DFT results

Crystal, Space group, Theory, Calculated Eg [eV]
monoclinic nickel palladium selenide (NiPd₂Se₆), "C2/m, #12", r2SCAN+rVV10, 0.0
monoclinic RhSbS₄, "C2/m, #12", HSE06 hybrid DFT, 1.7